{"formula": "Na3Li5Br8", "sg": "R-3m", "xc": "r2SCAN meta-GGA", "atomic volume [A^3/atom]": 22.7}
{"formula": "U3CdRb4O12", "sg": "Im-3m, #229", "xc": "r2SCAN meta-GGA", "atomic volume [A^3/atom]": 16.1}
{"formula": "Sn2In15Ba2", "sg": "R-3m, #166", "xc": "r2SCAN meta-GGA", "atomic volume [A^3/atom]": 28.8}
{"formula": "BeCu2GeTe4", "sg": "I-4, #82", "xc": "r²SCAN+rVV10", "atomic volume [A^3/atom]": 25.2}
{"formula": "HgCd2In2Br6", "sg": "P2/m", "xc": "r²SCAN+rVV10", "atomic volume [A^3/atom]": 29.0}
{"formula": "LiTlBi2O6", "sg": "R3", "xc": "r2SCAN meta-GGA", "atomic volume [A^3/atom]": 13.9}
{"formula": "C28H28CuN14", "sg": "P-1, #2", "xc": "r²SCAN+rVV10", "atomic volume [A^3/atom]": 9.3}
{"formula": "SrGe7P12", "sg": "R-3, #148", "xc": "r2SCAN meta-GGA", "atomic volume [A^3/atom]": 21.5}
{"formula": "Pa4CrO10", "sg": "P-1, #2", "xc": "r2SCAN meta-GGA", "atomic volume [A^3/atom]": 13.1}
{"formula": "Rh2Mg4La", "sg": "P4_2/mnm, #136", "xc": "r2SCAN meta-GGA", "atomic volume [A^3/atom]": 20.5}
{"formula": "Zn4Au2Cu", "sg": "R-3m, #166", "xc": "r2SCAN meta-GGA", "atomic volume [A^3/atom]": 15.8}
{"formula": "PuTlLiCl6", "sg": "P-31c, #163", "xc": "r²SCAN+U", "atomic volume [A^3/atom]": 30.6}
{"formula": "Hf", "sg": "P63/mmc", "xc": "r2SCAN meta-GGA", "atomic volume [A^3/atom]": 22.5}
{"formula": "FeCl3F4", "sg": "P-1", "xc": "r²SCAN+U+rVV10", "atomic volume [A^3/atom]": 18.4}
{"formula": "GaPd6As", "sg": "P4/mmm, #123", "xc": "r2SCAN meta-GGA", "atomic volume [A^3/atom]": 14.8}
{"formula": "RhCr3", "sg": "Pm-3n, #223", "xc": "r2SCAN meta-GGA", "atomic volume [A^3/atom]": 13.4}
{"formula": "Ni5As", "sg": "Cmmm, #65", "xc": "r2SCAN meta-GGA", "atomic volume [A^3/atom]": 11.0}
{"formula": "Cu2AsO4", "sg": "I41/amd", "xc": "r2SCAN meta-GGA", "atomic volume [A^3/atom]": 11.3}
{"formula": "SnNiCoHf", "sg": "F-43m, #216", "xc": "r2SCAN meta-GGA", "atomic volume [A^3/atom]": 15.2}
{"formula": "TiMn5Rh6", "sg": "Cmmm", "xc": "r2SCAN meta-GGA", "atomic volume [A^3/atom]": 14.1}
{"formula": "HfTlKF6", "sg": "P-31c, #163", "xc": "r2SCAN meta-GGA", "atomic volume [A^3/atom]": 19.7}
{"formula": "CuSeO4", "sg": "C2/c, #15", "xc": "r²SCAN+U", "atomic volume [A^3/atom]": 14.2}
{"formula": "RhNiCoTi", "sg": "Pmmm, #47", "xc": "r2SCAN meta-GGA", "atomic volume [A^3/atom]": 12.5}
{"formula": "Mo2Cr3C2", "sg": "C2/m", "xc": "r2SCAN meta-GGA", "atomic volume [A^3/atom]": 10.5}
{"formula": "Ti4AgIn", "sg": "Cmmm", "xc": "r2SCAN meta-GGA", "atomic volume [A^3/atom]": 17.8}
{"formula": "Y4SnAsSe2", "sg": "P2/m", "xc": "r²SCAN+rVV10", "atomic volume [A^3/atom]": 25.6}
{"formula": "TaCrGaC", "sg": "P63mc", "xc": "r2SCAN meta-GGA", "atomic volume [A^3/atom]": 13.2}
{"formula": "Mg2ZrRh3", "sg": "P-3m1", "xc": "r2SCAN meta-GGA", "atomic volume [A^3/atom]": 15.7}
{"formula": "Ti5MnRu6", "sg": "Immm", "xc": "r2SCAN meta-GGA", "atomic volume [A^3/atom]": 14.3}
{"formula": "ordered Rb0.5Na0.5ScCl4", "sg": "R-3, #148", "xc": "r²SCAN+rVV10", "atomic volume [A^3/atom]": 28.4}
{"formula": "GaAuYLi", "sg": "F-43m, #216", "xc": "r2SCAN meta-GGA", "atomic volume [A^3/atom]": 18.2}
{"formula": "ErTlRb2F6", "sg": "P2_1/c, #14", "xc": "r2SCAN meta-GGA", "atomic volume [A^3/atom]": 20.4}